First-principles data

amorphous Ga-Zn oxide (Ga:Zn = 1:5), H atom (neighbours Zn at 1.72 Å (which has 3 O); nearest O at 2.41 and 2.43 Å) with the most spin in its sphere at an O vacancy holding two H (charge +1; as two H on metals; the missing O was bonded to 2 Ga and 1 Zn; nearest metals Ga at 1.7 Å, Zn at 1.8 Å, Ga at 2.9 Å, Zn at 3.5 Å and Zn at 3.5 Å); LAK on r2SCAN geometries (remark: a learned potential made the glass; this form is never the stable one in HSE06); isotropic ¹H hyperfine coupling 813 MHz; principal ¹H hyperfine value (smallest in size) 812 MHz; principal ¹H hyperfine value (middle in size) 813 MHz; principal ¹H hyperfine value (largest in size) 815 MHz
alpha-AlF3 (space group R-3c), Mg on Al's site; DD-RSH-CAM (remark: a lower state may be missing; the carriers may be the host's own; a charge may not be stable; a further charge may be stable; this method missed its lab check); highest stable charge 1 e
AlN constrained to the flat-layered hexagonal structure with B (16.7% of total cations) segregated to every second cation layer along [0001], Al₄₀B₈N₄₈ supercell, cell shape and volume relaxed to zero stress; r2SCAN+rVV10 (remark: the same calculation in HSE06 missed its lab check); calculated band gap (counting any defect levels) 3.59 eV
the gas-phase reaction W(NtBu)2(NMe2)2 + H2 → W(NtBu)2H(NMe2) + HNMe2; r2SCAN-D4//PBE0-D3(BJ) (remark: not checked against measurements); activation enthalpy at 298 K (one step, from separated reactants) 121.2 kJ/mol
gaseous GeMe, name: methylgermanium; ωB97M-V//ωB97X-D3(BJ); change in the cation's energy on relaxing from the neutral's geometry -0.07 eV; change in the anion's energy on relaxing from the neutral's geometry -0.06 eV
Ti single atom on defective free-standing graphene with one C vacancy, at its final position after adsorption; r2SCAN+rVV10 (remark: this method missed its lab check); distance from the sheet's mid-plane 1.35 Å
unsupported 2-cation-layer HfO₂ (111) slab cleaved from the centrosymmetric orthorhombic Pbcn phase, indices in the a, b, c = 4.9, 5.7, 5.2 Å setting, adsorbate-free; HSE06 on r2SCAN+rVV10 geometries (remark: not checked against measurements); surface energy (mean of both faces) 1.33 J/m²; energy relative to the bulk monoclinic (P21/c) phase 1063.3 meV per cation; energy of the crystal that it was cut from relative to the bulk monoclinic (P21/c) phase 65.5 meV per cation; magnitude of the difference between its faces' vacuum levels 0.00 eV
cubic ruthenium monoaluminide (RuAl) (space group Pm3̄m), (6 5 1̄) face, miscut from (110), without reconstruction; LDA on rescaled PBEsol geometries (remark: not checked against measurements); work function 4.94 eV
amorphous HfO2 on amorphous Al2O3, Hf atom (bonded to 6 O at 2.00 to 2.44 Å and 1 Hf at 3.60 Å; 1.9 Å from the defect's centre; 3.7 Å into the amorphous HfO2 from the interface) at an O vacancy (charge 0; 4.1 Å into the amorphous HfO2 from the interface) in a stack; r2SCAN ΔSCF on HSE06 geometries (remark: atoms' shifts narrowly missed their lab check; one small model of the interface; the frozen core made Hf's shifts 21% too large in test molecules); core-level Hf 4f binding-energy shift (relative to the same atom without the defect) -0.81 eV
gas-phase ion-pair formation e⁻ + nBuNH2 → nPr⁻ + CH2NH2⁺ + e⁻, parent molecule: butylamine; B2GP-PLYP-D3(BJ)//ωB97X-D3(BJ) (remark: not checked against measurements); thermochemical threshold energy at 0 K 9.71 eV
hydroxylated hexagonal La₂O₃(0001) surface with 10.0 OH/nm², reaction O-H* + Hf(NEtMe)4 → O-Hf(NEtMe)3* + HNEtMe (first ligand exchange), 1.20 nm² surface cell; RPBE//r2SCAN+rVV10 (remark: not checked against measurements); adsorption energy before reaction (negative if bound) 1.22 eV; reaction energy (from the separated reactants to the separated products) -0.59 eV; reaction energy (from the separated reactants to the separated products, at the best site found) -0.82 eV; reaction energy (from the separated reactants to the adsorbed products, before desorption) 0.40 eV; desorption energy of the gaseous product -0.99 eV
a-HfO₂ on a-SiO₂, Hf atom (bonded to 7 O at 2.03 to 2.33 Å; 0.2 Å into the amorphous HfO2 from the interface) in a stack; HSE06 (remark: one small model of the interface); intrinsic-atomic-orbital (IAO) charge of Hf (ground state) 1.64 e
RhCl adsorbed on Rh(111) precovered with 15.9 Si per nm², 1.01 nm² cell; optB88-vdW//rev-vdW-DF2 (remark: the same calculation in rev-vdW-DF2 missed its lab check on clean surfaces); formation energy (against Rh(s), HCl(g) and H2(g)) -1.41 eV; change in adsorption energy from the clean surface (positive if weaker) -1.53 eV
polar orthorhombic (Pca21) Hf0.5Zr0.5O2 with Ga on 6.25% of the cation sites and compensating vacancies on 1.56% of the O sites, (111) film at +2% biaxial strain, one quasi-random Hf15Zr15Ga2O63 cell, uniform polarization reversal through the tetragonal structure; HSE06 on r2SCAN+rVV10 geometries (remark: not checked against measurements; the tetragonal structure is distorted; the reversed state isn't stable); barrier to reach the tetragonal phase 21.3 meV per formula unit
(001)-cut slab of alpha-PbO₂-type GeO₂ (Pbcn) with 6 cationic layers and vacuum on both sides, indices in the a, b, c = 4.3, 5.3, 4.8 Å setting, adsorbate-free; r2SCAN+rVV10 (remark: not checked against measurements); mean cation Bader charge in cation layer 1 (counted from the surface, mean of both faces) 2.44 e; mean cation Bader charge in cation layer 2 (counted from the surface, mean of both faces) 2.58 e; mean cation Bader charge in cation layer 3 (counted from the surface, mean of both faces) 2.59 e
α-gallium mononitride, Sb at the Ga position, charge +1, spin 1/2, about C3v symmetry, nucleus: Ga with 4 N at 1.93 to 1.97 Å, 5.16 Å from the atom with the most spin, mean of 3 alike; HSE06; quadrupole coupling eQVzz/h of ⁶⁹Ga 16.0 MHz; field-gradient asymmetry η 0.53; net spin on the atom (in its Voronoi cell) 0.005 electrons; net p spin on the atom (in its PAW sphere) 0.002 electrons; net d spin on the atom (in its PAW sphere) 0.001 electrons
gas-phase dissociation SiH2(OtBu)⁺ → SiH(OtBu) + H⁺; ωB97M-V//ωB97X-D3(BJ) (remark: not checked against measurements); dissociation energy at 0 K 9.10 eV
a-SiO₂ terminated by OH at an areal density of 4.1 nm⁻², gain peak (mostly the O-H stretch of weakly hydrogen-bonded OH bonded to Si) in the infrared difference spectrum (after less before, reacting groups only, field normal to the surface, 20 cm-1 line width) of the step O-H* + SiMe3Cl → O-SiMe3* + HCl, cell area 1.5 nm²; r2SCAN+rVV10 (remark: such values missed their lab check in r2SCAN+rVV10; one small patch, and a learned potential made the glass; the product may have lower forms); harmonic wavenumber 3780 cm-1
C adsorbed on Si-terminated PtSi(011), axes b < a < c, 1.3 C atoms/nm², most stable site; rev-vdW-DF2 (remark: this method missed its lab check on pure metals); adsorption energy (C taken from gaseous CH4 minus 2 H2, negative if exothermic) 3.36 eV
gas-phase dissociative ionization e⁻ + MoCp(NH2) → Mo(NH2)⁺ + Cp + 2 e⁻; r2SCAN-D4//ωB97X-D3(BJ) (remark: not checked against measurements); thermochemical threshold energy at 0 K 10.36 eV
zinc-blende Ge₀.₅Si₀.₅ (space group F4̄3m), Cr at the Si position, optimal growth conditions for doping, Cr at -0.79 eV and Si at 0 eV on a chemical-potential scale where the pure elements are 0; r2SCAN with HSE06 band edges (remark: not checked against measurements); formation energy with Fermi level at valence band top (charge 0) 2.74 eV; formation energy with Fermi level at valence band top (charge -1) 3.50 eV; formation energy with Fermi level at valence band top (charge -2) 4.79 eV; formation energy with Fermi level in mid gap 2.74 eV
exchange reaction MoF₆(g) + TiCl₄(g) → MoClF₅(g) + TiCl₃F(g); r2SCAN-D4//ωB97X-D3(BJ) (remark: not checked against measurements); reaction enthalpy at 298 K 3.1 kJ/mol
gaseous TiF3Cl, name: chlorotrifluorotitanium; ωB97X-D3(BJ); zero-point energy 0.237 eV; lowest harmonic wavenumber 159 cm-1; highest harmonic wavenumber 809 cm-1
an extra F atom in amorphous TaN, in one cell, at the most stable site, with nearby atoms Ta 2.11, Ta 2.12, Ta 2.49 Å away, without zero-point energy; RPBE on rescaled r2SCAN geometries (remark: not checked against measurements; a learned potential made the glass); solution energy at the most stable site (per atom, from F2 gas) -3.39 eV
C on Se's site in free-standing monolayer PdSe2 (pentagonal); r2SCAN+rVV10 with spin–orbit coupling (remark: such values missed their lab check); transition level above valence band (0/-1) 1.73 eV; transition level below conduction band (0/-1) -0.12 eV; transition level relative to the vacuum level (0/-1) -3.88 eV
Cu on free-standing 1L h-BN with a V_B whose 3 under-coordinated rim atoms are replaced by O; rev-vdW-DF2 on r2SCAN+rVV10 geometries (remark: not checked against measurements); barrier to pass through the sheet from where it lands 2.43 eV
isolated He⁰–Cl⁰ atom pair, b = 0 trajectory on the lowest electronic state found, as a function of relative translational energy; scalar-relativistic PBE0 (remark: not checked against measurements); distance of closest approach (at 1000 eV) 0.1831 Å; distance of closest approach (at 3000 eV) 0.0928 Å
amorphous Al2O3 with 7.2 OH per nm², reaction [C6H5S]* + MoCl5 → Cl* + [C6H5S]MoCl4 at a full inhibitor layer of benzenethiol (bound by PhSH + OH* → C6H5S* + H2O; 2.7 per nm²), 1.11 nm² cell; HSE06-D3(BJ)//r2SCAN+rVV10 (remark: not checked against measurements; in the adsorbed product the ligand only bridges to the surface; one patch of a glass that a learned potential made; the slab has a lower form); reaction energy (from the separated reactants to the adsorbed products) -1.79 eV
dissociation of adsorbed SiFI₃ into adsorbed SiFI₂ and an adsorbed I atom on Si-terminated IrSi(011) (axes b < a < c); harmonic transition-state theory on r2SCAN+rVV10//rev-vdW-DF2 (remark: the same calculation in rev-vdW-DF2 missed its lab check on barriers; no saddle, as the path falls straight to the products); log10 of the forward rate constant in s⁻¹ (200 °C) 12.6; log10 of the forward rate constant in s⁻¹ (300 °C) 12.6; log10 of the forward rate constant in s⁻¹ (400 °C) 12.5; log10 of the backward rate constant in s⁻¹ (300 °C, per site at unit coverages) -6.2; log10 of the reaction probability per collision from the gas (300 °C) 0.0
gas-phase electron-impact dissociative ionization e + VOF₃ → VF₃⁺ + O + 2e; PBE0-D3(BJ)//ωB97X-D3(BJ) (remark: not checked against measurements); thermochemical threshold energy at 0 K 15.42 eV
interstitial H in a non-crystalline In-Ga-Zn mixed oxide (In:Ga:Zn = 1:1:4 by moles of metal), 156-atom model no. 4; DD-PBE0 + transition-state theory with r2SCAN prefactors (remark: a learned potential made the glass; the activation energy is too high, to judge by measurements); activation energy of the defect's diffusivity (charge +1, 100 to 400 °C) 1.07 eV; log10 of the diffusivity's Arrhenius prefactor in cm²/s (charge +1, 100 to 400 °C) -1.2
isolated Se⁰–Mo⁰ atom pair, b = 0 trajectory on the lowest electronic state found, as a function of relative translational energy; scalar-relativistic r2SCAN (remark: not checked against measurements); distance of closest approach (at 1000 eV) 0.626 Å; distance of closest approach (at 3000 eV) 0.4515 Å